Calculated properties

formula & symmetry & system & theory & result \\
\hline
rhombohedral GeSb$_4$As$_3$ & R3m & - & DFT (r2SCAN) & formation energy from the elements 0.04 eV/atom \\
orthorhombic ZnHg$_2$Tl$_2$S$_4$ & Ibam & - & r2SCAN+rVV10 & average volume per atom 24.6 Å3/atom \\
monoclinic Pt$_8$AsS$_{15}$ & P2/m & - & DFT (r2SCAN) & average volume per atom 20.4 Å3/atom \\
tetragonal CoKO$_2$ & P4/nmm & temperature: 300 & hybrid DFT (HSE06) & fractional four-phonon scattering rate Γ$_4$/Γ$_{tot}$ of heat-carrying phonons at room temperature from the HSE06 Boltzmann transport equation (BTE) 12.0 %; MFP below which phonons contribute 50% of κ$_{lat}$ at room temperature (HSE06, BTE) 20.7 nm \\